Calculated properties

r²SCAN gives AgCdSbO₄ (space group I-4, No. 82) a lowest optical phonon frequency at Γ (imaginary shown as negative) of 31.32 cm^-1. BEEF-vdW predicts that FeB (space group Cmcm) (+6.75% shear strain between [100] and [001]) has a lowest optical phonon frequency at Γ (imaginary shown as negative) of 218.8 cm^-1. MACE-MPA-0 (machine-learned potential) gives Ca₂NiPtIn₄ (space group Amm2, No. 38) a lowest optical phonon frequency at Γ (imaginary shown as negative) of 63.80 cm^-1. rVV10 predicts that vanadium disulfide (space group R3m, No. 160) (-3.6% axial strain along [1-100] at fixed cross-section) has a lowest optical phonon frequency at Γ (imaginary shown as negative) of 203.2 cm^-1.